{"compound": "tetragonal ordered Ge0.25Si0.75", "space_group": "P-4m2, tetragonal", "system": "Pd-on-Ge substitution, ordered phase of the alloy", "method": "HSE06", "remark": "a charge may not be stable; this method missed its lab check", "lowest stable charge state [e]": -1}
{"compound": "low-density amorphous InGaZnO4 (5.53 g/cm³)", "system": "Zn atom (bonded to 4 O and 1 H; to 5 O without the defect; 1.77 Å from the defect) at an O vacancy holding one H (charge +1; as H on metal; the missing O was bonded to 1 In, 1 Ga and 1 Zn; nearest metals Ga at 1.7 Å, Zn at 2.0 Å, In at 2.3 Å, Ga at 2.8 Å and Ga at 3.3 Å)", "method": "r2SCAN", "remark": "such values missed their lab check; a learned potential made the glass; includes a lasting rearrangement of the glass", "nuclear quadrupole coupling constant C_Q of ⁶⁷Zn [MHz]": 18.0, "quadrupolar asymmetry parameter η_Q": 0.33}
{"compound": "CH on the (0001) surface of ruthenium precovered with 3.9 nitrogen atoms per nm²", "system": "lateral cell area: 1.02 nm²", "method": "optB88-vdW//rev-vdW-DF2", "remark": "the same calculation in rev-vdW-DF2 missed its lab check on clean surfaces; the search may have missed a lower arrangement of the layer", "formation energy (reference species: CH4(g), H2(g)) [eV]": 1.03, "adsorption energy relative to that on the clean surface (positive = destabilized) [eV]": 0.55}
{"compound": "Ni(iPr-amd)2 adsorbed on Ni/Si-terminated NiSi(111) precovered with 2.6 Si per nm²", "system": "1.54 nm² cell, iPr-amd: N,N'-diisopropylacetamidinate", "method": "rev-vdW-DF2", "remark": "the surface itself rearranges; the layer rearranges into a higher form than its reference, and a lower one may exist", "net Bader charge of the adsorbate [e]": -1.26, "adsorbate-induced work function change [eV]": -1.34, "highest harmonic wavenumber of the adsorbate [cm^-1]": 3119}
{"compound": "beta-SiC", "system": "K-on-Si substitution, charge state +1, 2 unpaired electrons, free-carrier scattering neglected, defect concentration 1 × 10²⁰ cm⁻³", "method": "PBEsol (partly with r2SCAN force constants) + T-matrix and Boltzmann transport", "remark": "the same calculation in r2SCAN missed its lab check on dopants that give free carriers; the defect's scattering is probably a little low; leaves out scattering by the defect's spin or reorientation", "average phonon-defect scattering rate at 2 THz [ns⁻¹]": 2.1, "average phonon-defect scattering rate at 3 THz [ns⁻¹]": 190, "average phonon-defect scattering rate at 4 THz [ns⁻¹]": 250, "average phonon-defect scattering rate at 6 THz [ns⁻¹]": 73, "average phonon-defect scattering rate at 8 THz [ns⁻¹]": 130, "average phonon-defect scattering rate at 12 THz [ns⁻¹]": 110}
{"compound": "SiH2CH3* dissociation into CH3* and SiH2* on Mo(110)", "method": "optB88-vdW//rev-vdW-DF2", "remark": "not checked against measurements", "ΔE_rxn (species adsorbed separately) [eV]": 0.00}
{"compound": "vacancy-compensated Gd-doped Pca2₁ Hf0.5Zr0.5O2, Gd on 6.25% of cation sites and vacancies on 1.56% of O sites", "system": "biaxially strained (+1%) (001) film, one Hf15Zr15Gd2O63 special quasi-random supercell, monodomain state, direction 1 the long axis and direction 3 the polar axis, with P measured from fluorite", "method": "r2SCAN+rVV10", "remark": "not checked against measurements", "elastic stiffness constant C11 [GPa]": 324, "elastic stiffness constant C22 [GPa]": 370, "elastic stiffness constant C33 [GPa]": 357, "elastic stiffness constant C23 [GPa]": 116, "elastic stiffness constant C13 [GPa]": 98, "elastic stiffness constant C12 [GPa]": 118}
{"compound": "Ge(110) slab with H atoms on the remaining surface sites", "system": "band of the Ge-S stretch of SH bonded to Ge (one mode per cell) at the reacting site after the step H2S(g) → SH* + H* (at two bonded surface atoms (bare Ge and bare Ge)), A_cell = 1.4 nm²", "method": "r2SCAN+rVV10", "remark": "the product may have lower forms", "harmonic normal-mode frequency [cm^-1]": 366, "harmonic frequency with H replaced by D [cm^-1]": 361}
{"compound": "β-Si3N4", "space_group": "P63/m", "system": "P migration by the interstitial mechanism, path: the lowest for long-range travel along one line, charge +1", "method": "DD-r2SCAN", "remark": "a rival form or path lies close; not checked against measurements", "activation volume for migration (positive when the barrier increases with pressure) [Å^3]": -0.1, "dE_m/dε for in-plane biaxial strain, (001) plane (ε > 0 in tension) [meV/%]": -22, "lowest (signed) strain coefficient of the migration energy among orientations, under uniaxial tension along [100] [meV/%]": -56, "upper limit over orientations of the slope of hopping barrier versus tensile strain, uniaxial loading along [100] [meV/%]": 34}
{"compound": "Al in place of one Si atom in the top plane of the Si-terminated C49-TiSi2(021) surface", "system": "axes a < c < b", "method": "BEEF-vdW on rescaled rev-vdW-DF2 geometries", "remark": "the same calculation in rev-vdW-DF2 missed its lab check on pure metals; the real surface would probably be partly covered by its own adatoms; metastable, as the impurity lies lower away from the site", "E_sub (Al replacing Si, solid Al and Si as references) [eV]": 0.31, "impurity segregation energy, E(this site) − E(same site type 5.4 Å deep) [eV]": -0.01}
{"compound": "tetragonal ZrCuSiP", "space_group": "P4/nmm, tetragonal", "system": "at the r2SCAN equilibrium geometry", "method": "HSE06 + Boltzmann transport with a constant mean free path", "remark": "not checked against measurements", "transverse orbital magnetoresistance ratio averaged over three axes for field times mean free path of 100 T nm [%]": 3.0, "transverse orbital magnetoresistance ratio averaged over three axes for field times mean free path of 1000 T nm [%]": 110, "longitudinal orbital MR ratio [ρ(B) − ρ(0)]/ρ(0) at Bℓ = 100 T nm, three-axis mean [%]": 1.8, "longitudinal orbital MR ratio [ρ(B) − ρ(0)]/ρ(0) at Bℓ = 1000 T nm, three-axis mean [%]": 55}
{"compound": "bare cubic TaN(100), distorted", "system": "surface Ta atom (bonded to 5 N, and to N of the adsorbate; 0.4 Å below the adsorbate-free surface's top heavy atom; one of 2 alike) beside intact adsorbed HfCp(NMe2)3, coverage 0.65 per nm²", "method": "PBEsol ΔSCF on r2SCAN+rVV10 geometries", "remark": "its lab check passed, but had no case like this; the thin slab distorts; the surface is metastable, as it has a lower form; the slab is probably too thin, so it may be 0.4 eV off; its calibration, in a metal, may not carry over; a bond of the surface opens", "Ta 4f7/2 core-electron binding energy (CEBE) from E_F on a scale anchored to one measured line [eV]": 23.65}
{"compound": "the gas-phase ion-pair formation e⁻ + GeHI3 → GeI3⁺ + H⁻ + e⁻", "method": "r2SCAN-D4//ωB97X-D3(BJ)", "remark": "not checked against measurements", "thermochemical threshold E_th(0 K) [eV]": 9.77}
{"compound": "L12 TiPd3", "method": "r2SCAN + Boltzmann transport with electron-phonon scattering", "remark": "this method missed its lab check on Hall coefficients for a constant mean free path; may not be converged", "low-field Hall coefficient R_0 at T = 295 K [×10⁻¹⁰ m³/C]": 16.0, "lattice-scattering-limited Hall mobility at 295 K [cm² V⁻¹ s⁻¹]": 120}
{"compound": "clean RuAl(110) slab", "system": "C atom (bonded to 3 H and C; one of 2 alike) of intact adsorbed acetone, adsorbate coverage of 1.00 per nm²", "method": "r2SCAN ΔSCF on r2SCAN+rVV10 geometries", "remark": "not checked against measurements", "core-level C 1s binding-energy shift (relative to C bonded to 3 H and C in gaseous acetone, after adding the adsorbate-free surface's work function) [eV]": -1.85, "initial-state part of the C 1s shift (relative to C bonded to 3 H and C in gaseous acetone, after adding the adsorbate-free surface's work function) [eV]": 0.78, "final-state (screening) part of the C 1s shift (relative to C bonded to 3 H and C in gaseous acetone, after adding the adsorbate-free surface's work function) [eV]": -2.63}
{"compound": "gas-phase reaction Rh(MeCp)(C4H6) → Rh(MeCp) + butadiene", "system": "C4H6: butadiene", "method": "ωB97M(2)//PBE0-D3(BJ)", "remark": "not checked against measurements", "bond-breaking enthalpy at 298 K [kJ mol⁻¹]": 371.6}
{"compound": "H3PO4 + Ge(OH)3(NHGeH3) = P(O)(OH)2(OGe(OH)3) + GeH3(NH2) (aqueous, forward reaction)", "system": "1 molar in pure water, molecules treated as undissociated, explicit solvent omitted", "method": "LC-ωPBE-D3(BJ)/SMD//B3LYP-D4", "remark": "checked against only a few measurements", "Δ_rG(25 °C) [kJ mol⁻¹]": -5.6}
{"compound": "MoO(OH)Cl2 bound to the (001) face of β-Mo2N terminated by both molybdenum and nitrogen", "method": "rev-vdW-DF2", "remark": "this method missed its lab check", "ΔE_form (ref. Mo(s), HCl(g), H2O(g), H2(g)) [eV]": -5.81}
{"compound": "wurtzite AlN", "space_group": "P6_3mc, hexagonal", "system": "defect pair of a Be-on-Al substitution and a vacant Al site, total magnetization (μB): 0 for q = 0, 1 for q = -1", "method": "HISS", "remark": "the spin is unsure; may be a broken-symmetry spin state; such barriers missed their lab check, and real ones can be far lower", "classical hole capture barrier at charge -1 from the configuration coordinate diagram [eV]": 0.45, "Marcus activation energy for hole capture by the defect in charge state -1 [eV]": 0.51}
{"compound": "free-standing monolayer WSSe (Janus 2H)", "method": "dielectric-dependent range-separated hybrid r2SCAN", "calculated bandgap [eV]": 2.76}
{"compound": "the product complex of the gas-phase ligand exchange TaF5 + SiH2I2 → TaF4I + SiH2FI", "system": "singlet", "method": "PW6B95-D3(BJ)//ωB97X-D3(BJ)", "remark": "not checked against measurements", "H(298 K) − ΣH(free reactants, 298 K) [kJ mol⁻¹]": -39.0}
{"compound": "hexagonal Zr4Al3", "space_group": "P6/mmm, hexagonal", "system": "J ⟂ [0001] within the (11-20) surface plane, single crystal, Fuchs-Sondheimer-type diffuse surfaces with p = 0", "method": "r2SCAN + a Boltzmann size-effect model", "remark": "not checked against measurements; its bulk resistivity comes from a calculation that missed its lab check", "square-wire resistivity at 295 K and 5 nm linewidth [micro-ohm cm]": 63.2, "square-wire resistivity at 295 K and 10 nm linewidth [micro-ohm cm]": 46.7, "square-wire resistivity at 295 K and 20 nm linewidth [micro-ohm cm]": 38.1}
{"compound": "(CH3)3CNH2 on the N/Ti-terminated (100) surface of TiN", "method": "rev-vdW-DF2", "remark": "this method missed its lab check", "adsorption energy E_ads (negative = bound) [eV]": -1.07, "E_form (ref. CH4(g), NH3(g), H2(g)) [eV]": 1.53}
{"compound": "gaseous OsO⁺", "system": "sextet, cation of: osmium monoxide", "method": "ωB97X-D3(BJ)", "remark": "a ground state's spin is unsure", "Os–O interatomic distance [angstrom]": 1.714}
{"compound": "gas-phase silylation Mo(CH2CHCH2)Cp(CO)2 + SiH4 → Mo(SiH3)Cp(CO)2 + CH3CHCH2", "method": "ωB97X-D3(BJ)", "activation entropy at 298 K and 1 bar relative to the separated reactants on the singlet surface [J/(mol K)]": -131.6, "zero-point energy of the singlet transition state relative to the separated reactants [kJ mol⁻¹]": 0.7}
{"compound": "amorphous In-Ga-Zn-O (In:Ga:Zn = 1:3:2)", "system": "O atom (bonded to 1 In and 2 Ga; 2.75 Å from the defect) at an O vacancy (charge +2; the missing O was bonded to 1 In and 3 Ga; nearest metals Ga at 2.2 Å, In at 2.3 Å, Ga at 2.5 Å, Ga at 2.6 Å and Ga at 3.0 Å)", "method": "LAK on r2SCAN geometries", "remark": "such values missed their lab check; a learned potential made the glass", "C_Q (e²qQ/h) of ¹⁷O [MHz]": 4.72}
{"compound": "Li5Sn2", "space_group": "R-3m", "system": "r2SCAN structure", "method": "r2SCAN + spin-orbit coupling + Boltzmann transport with a constant mean free path", "remark": "not checked against measurements", "transverse orbital magnetoresistance ratio averaged over three axes for field times mean free path of 100 T nm [%]": 0.48, "transverse orbital magnetoresistance ratio averaged over three axes for field times mean free path of 1000 T nm [%]": 19, "longitudinal orbital MR ratio [ρ(B) − ρ(0)]/ρ(0) at Bℓ = 100 T nm, three-axis mean [%]": 0.30, "longitudinal orbital MR ratio [ρ(B) − ρ(0)]/ρ(0) at Bℓ = 1000 T nm, three-axis mean [%]": 14}
{"compound": "H-covered GaN(000-1)", "system": "reaction GaH(g) + H* → GaH2* (insertion in a surface bond) at a surface N atom, H on three top atoms in four, 1.05 nm² cell", "method": "r2SCAN+rVV10", "remark": "not checked against measurements", "E_ads of the unreacted molecule (negative = bound) [eV]": -1.58, "overall reaction energy, from the separated reactants to the product [eV]": -1.79}
{"compound": "otherwise hydrogen-covered silicon (110) surface", "system": "reaction BCl3(g) → BCl2* + Cl* (dissociative adsorption) at two bonded surface atoms (bare Si and bare Si), lateral cell area of 1.25 nm²", "method": "transition-state theory on HSE06-D3(BJ)//r2SCAN+rVV10 with a CCSD(T) cluster correction", "remark": "r2SCAN+rVV10 missed its lab check on barriers; a barrierless path may exist", "lg(r/s⁻¹) per free surface site, gas → TS, 1 Torr, 400 °C": 3.6, "lg(r/s⁻¹) per free surface site, gas → TS, 1 Torr, 600 °C": 3.3, "lg(r/s⁻¹) per free surface site, gas → TS, 1 Torr, 800 °C": 3.1, "lg(r/s⁻¹) per free surface site, gas → TS, 1 Torr, 1000 °C": 3.1, "log10 of the rate constant in s⁻¹ from the adsorbed state at 400 °C": 11.4, "log10 of the rate constant in s⁻¹ from the adsorbed state at 600 °C": 11.6}
{"compound": "HF2⁻-induced Si–O bond scission in Si(OSiH3)2(CH3)–OSiH3 (low-k OSG cluster model) in aqueous solution", "system": "extra explicit waters: 3, etchant: 1 M, mechanism: associative", "method": "ωB97M-V/SMD//B3LYP-D4", "remark": "this method missed its lab check", "Gibbs free energy barrier at 25 °C (largest rise from the reactants or any preceding minimum) [kJ mol⁻¹]": 61.5, "lg(k/s⁻¹) per bond from Eyring theory at 25 °C and c(etchant) = 1 mol/L": 2.0, "log10 of the bimolecular Eyring rate constant per bond (L mol⁻¹ s⁻¹, 25 °C, dilute limit)": 2.0}
{"compound": "H⁻ production by DEA to gas-phase GeHCl with GeCl as the neutral fragment", "method": "CCSD(T)//ωB97X-D3(BJ)", "remark": "not checked against measurements", "thermochemical threshold E_th(0 K) [eV]": 2.08}
{"compound": "Si in place of one Ti atom 0.2 Å below the Si/Ti-terminated Ti5Si3(0001) surface", "method": "BEEF-vdW on rescaled rev-vdW-DF2 geometries", "remark": "the same calculation in rev-vdW-DF2 missed its lab check on pure metals; a whole plane shifted sideways, so it may depend on the slab's size", "E_sub (Si replacing Ti, solid Si and Ti as references) [eV]": 0.48, "impurity segregation energy, E(this site) − E(same site type 5.1 Å deep) [eV]": -1.87}